Computed values

hexagonal MnCuGa (P6_3/mmc) by PBEsol+DMFT -> largest screened d-shell local moment in the paramagnetic phase 3.283 Bohr magnetons, max. instantaneous d moment 3.487 Bohr magnetons
Co2FeSi (Fm-3m), +2.25% biaxial strain in the (001) plane by PBEsol+DMFT -> largest screened d-shell local moment in the paramagnetic phase 2.524 Bohr magnetons, max. instantaneous d moment 2.728 Bohr magnetons
tetragonal Hf2PdCu2 (I4/mmm) by PBEsol+DMFT -> largest screened d-shell local moment in the paramagnetic phase 0.030 Bohr magnetons, max. instantaneous d moment 0.826 Bohr magnetons, QP mass enhancement 1.008
Ti2Se3Te (P-6m2) by PBEsol+DMFT -> largest screened d-shell local moment in the paramagnetic phase 0.114 Bohr magnetons, max. instantaneous d moment 1.569 Bohr magnetons, QP mass enhancement 1.116
tetragonal ordered CoPt4Zn0.5Cd0.5 (I4/mmm), at 15 GPa by PBEsol+DMFT -> largest screened d-shell local moment in the paramagnetic phase 1.463 Bohr magnetons, max. instantaneous d moment 1.879 Bohr magnetons, QP mass enhancement 2.536
tetragonal MnCo2Ga3 (P4/mmm), -1.2% biaxial strain in the (110) plane by PBEsol+DMFT -> largest screened d-shell local moment in the paramagnetic phase 2.679 Bohr magnetons, max. instantaneous d moment 3.064 Bohr magnetons
hexagonal La3CoAl3Si2 (P-62m) by PBEsol+DMFT -> largest screened d-shell local moment in the paramagnetic phase 0.194 Bohr magnetons, max. instantaneous d moment 1.468 Bohr magnetons, QP mass enhancement 1.146
orthorhombic Mg3MoP4 (Pmn2_1), -1% uniaxial strain along [100] by PBEsol+DMFT -> largest screened d-shell local moment in the paramagnetic phase 0.000 Bohr magnetons, max. instantaneous d moment 1.747 Bohr magnetons
Nb2Mn3Sn (R-3m) by PBEsol+DMFT -> largest screened d-shell local moment in the paramagnetic phase 1.938 Bohr magnetons, max. instantaneous d moment 2.716 Bohr magnetons
WC-type MoP, +1.6% uniaxial strain along [1-100] by PBEsol+DMFT -> largest screened d-shell local moment in the paramagnetic phase 0.038 Bohr magnetons, max. instantaneous d moment 1.718 Bohr magnetons, QP mass enhancement 1.094
monoclinic MgCuSe2 (Cm) by PBEsol+DMFT -> largest screened d-shell local moment in the paramagnetic phase 0.012 Bohr magnetons, max. instantaneous d moment 0.319 Bohr magnetons, QP mass enhancement 1.002
tau-MnAl (P4/mmm), -0.8% biaxial strain in the (110) plane by PBEsol+DMFT -> largest screened d-shell local moment in the paramagnetic phase 2.479 Bohr magnetons, max. instantaneous d moment 2.909 Bohr magnetons
tetragonal Pt2NiGa (P4/mmm), +4.5% shear strain between [001] and [100] by PBEsol+DMFT -> largest screened d-shell local moment in the paramagnetic phase 0.341 Bohr magnetons, max. instantaneous d moment 1.042 Bohr magnetons, QP mass enhancement 1.750
VTl2F4 (I4/mmm), +1.6% biaxial strain in the (001) plane by PBEsol+DMFT -> largest screened d-shell local moment in the paramagnetic phase 2.957 Bohr magnetons, max. instantaneous d moment 2.998 Bohr magnetons
trigonal VMoSi4C6 (P3m1) by PBEsol+DMFT -> largest screened d-shell local moment in the paramagnetic phase 0.269 Bohr magnetons, max. instantaneous d moment 1.748 Bohr magnetons, QP mass enhancement 1.188
2H-BaNiO3 by PBEsol+DMFT -> largest screened d-shell local moment in the paramagnetic phase 0.030 Bohr magnetons, max. instantaneous d moment 1.181 Bohr magnetons
cubic CuBC4N4 (P-43m), -2.4% biaxial strain in the (001) plane by PBEsol+DMFT -> largest screened d-shell local moment in the paramagnetic phase 0.000 Bohr magnetons, max. instantaneous d moment 0.351 Bohr magnetons
L12 Fe3Pt, -2.4% biaxial strain in the (110) plane by PBEsol+DMFT -> largest screened d-shell local moment in the paramagnetic phase 2.276 Bohr magnetons, max. instantaneous d moment 2.644 Bohr magnetons
trigonal SrIrRhS6 (P312) by PBEsol+DMFT -> largest screened d-shell local moment in the paramagnetic phase 0.020 Bohr magnetons, max. instantaneous d moment 1.234 Bohr magnetons, QP mass enhancement 1.017
monoclinic AgMnO2 (C2/m), -2% biaxial strain in the (100) plane by PBEsol+DMFT (remark: not the ground state) -> largest screened d-shell local moment in the paramagnetic phase 3.884 Bohr magnetons, max. instantaneous d moment 3.965 Bohr magnetons
tetragonal AgCr2BiF8 (I422) by PBEsol+DMFT -> largest screened d-shell local moment in the paramagnetic phase 3.925 Bohr magnetons, max. instantaneous d moment 3.954 Bohr magnetons
cubic Nb3CrC4 (Pm-3m), +2% biaxial strain in the (001) plane by PBEsol+DMFT -> largest screened d-shell local moment in the paramagnetic phase 1.898 Bohr magnetons, max. instantaneous d moment 2.579 Bohr magnetons
Ru2Al (P-3m1), on the lattice of Cu2Al by PBEsol+DMFT -> largest screened d-shell local moment in the paramagnetic phase 0.959 Bohr magnetons, max. instantaneous d moment 1.779 Bohr magnetons
MgTiTeO6 (P312) by PBEsol+DMFT -> largest screened d-shell local moment in the paramagnetic phase 0.045 Bohr magnetons, max. instantaneous d moment 1.143 Bohr magnetons
Rh2PdZn3 (P4/mmm) by PBEsol+DMFT -> largest screened d-shell local moment in the paramagnetic phase 0.071 Bohr magnetons, max. instantaneous d moment 1.042 Bohr magnetons, QP mass enhancement 1.128
CdI2-type VTe2 by PBEsol+DMFT -> largest screened d-shell local moment in the paramagnetic phase 1.089 Bohr magnetons, max. instantaneous d moment 2.157 Bohr magnetons, QP mass enhancement 2.083
cubic TaRu2Ti (Fm-3m) by PBEsol+DMFT -> largest screened d-shell local moment in the paramagnetic phase 0.113 Bohr magnetons, max. instantaneous d moment 1.569 Bohr magnetons, QP mass enhancement 1.148
tetragonal CrFe2Si (I4/mmm) by PBEsol+DMFT -> largest screened d-shell local moment in the paramagnetic phase 1.239 Bohr magnetons, max. instantaneous d moment 2.235 Bohr magnetons, QP mass enhancement 2.238
Ni2SiO4 spinel, -1.5% biaxial strain in the (111) plane by PBEsol+DMFT -> largest screened d-shell local moment in the paramagnetic phase 1.874 Bohr magnetons, max. instantaneous d moment 1.907 Bohr magnetons
tetragonal Ru4Zn2AlGe (P4/mmm) by PBEsol+DMFT -> largest screened d-shell local moment in the paramagnetic phase 0.206 Bohr magnetons, max. instantaneous d moment 1.443 Bohr magnetons, QP mass enhancement 1.268
orthorhombic HfCo2In (Immm) by PBEsol+DMFT -> largest screened d-shell local moment in the paramagnetic phase 0.481 Bohr magnetons, max. instantaneous d moment 1.462 Bohr magnetons, QP mass enhancement 1.987
cubic Cr3IrN (Pm-3m) by PBEsol+DMFT -> largest screened d-shell local moment in the paramagnetic phase 0.565 Bohr magnetons, max. instantaneous d moment 2.096 Bohr magnetons, QP mass enhancement 1.535